DFT results

GGA-PBEsol run on orthorhombic RbCuBr3 (Pbcn), (010)-oriented surface, 18.3 Å film (remark: not the ground state) finished: computed band gap E_g = 0.00 eV
r²SCAN run on trigonal GeSi3C3Sn (P3m1), germanium-site antimony, 1 in 4 finished: a-axis length = 3.336 angstrom, c = 11.72 angstrom, mean distance between the dopant and its 4 nearest neighbours = 2.660 angstrom, relative change in volume per atom = 0.215 %
GGA-PBE run on orthorhombic RuPtCu2Al4 (Cmm2) finished: a-axis length = 5.130 angstrom, unit-cell parameter b = 8.171 angstrom, c = 5.256 angstrom
SevenNet-0+D3(BJ) (machine-learned potential) run on tetragonal BaSrCa2Ti4O12 (I4/mmm) finished: ΔH_f = -3.23 eV atom⁻¹
PET-MAD-S 1.6 (machine-learned potential) run on monoclinic PtPdGeSi (P21/m), (010)-oriented surface, 5.4 Å film finished: specific surface energy = 1.33 J/m²
PET-MAD-S 1.6 (machine-learned potential) run on trigonal InAuPdSn (P3m1) finished: V/N = 21.2 Å^3/atom
GGA-PBEsol run on orthorhombic HfTi2C3 (Immm) finished: ΔH_f = -0.91 eV atom⁻¹
CHGNet 0.3.0 (machine-learned potential) run on orthorhombic Fe2C (Pnnm), (001)-oriented surface, 7.0 Å film finished: specific surface energy = 1.83 J/m²
GGA-PBEsol run on LaAuAl3 (I4mm) finished: density of states within about 0.4 eV of the Fermi energy = 0.291 states/eV per atom
GGA-PBE run on Ge3Si7 (P1), neutral H interstitial, 30-atom cell finished: computed maximum bandgap in the neighbourhood of the Fermi energy = 0.462 eV, computed E_gap (HOMO-LUMO) = 0.000 eV; vs experiment: Si0.7Ge0.3 (alloy, amorphous): optical gap 1.55 eV (film, hydrogenated (a-Si1-xGex:H), glow discharge)
GGA-PBEsol run on rhombohedral ScInGa2O6 (R3) (remark: doubtful) finished: hole effective mass m_h* harmonically averaged over directions = 1.909 mₑ
HSE06@PBE run on trigonal HgZn2S3 (P3m1) finished: computed maximum bandgap in the neighbourhood of the Fermi energy = 1.316 eV, computed E_gap (HOMO-LUMO) = 1.316 eV
AM05 run on ZnO (Imm2), under -4.5% of biaxial strain in the (110) plane finished: computed maximum bandgap in the neighbourhood of the Fermi energy = 0.686 eV, computed E_gap (HOMO-LUMO) = 0.686 eV; vs experiment: unstrained ZnO (phase not stated): band gap 3.44 eV (low temperature, low-temperature optical spectroscopy)
BLYP run on C54 TiGe2 (Fddd), (100) surface, 5.0 Å film finished: electron work function = 3.45 eV
GGA-PBEsol run on B1 InN, (110)-oriented surface, 6.6 Å film finished: density of states within about 0.2 eV of the Fermi energy = 0.186 states/eV per atom
PBE0@PBE run on monoclinic Ge2AsP (Cm) finished: computed E_g^dir = 1.173 eV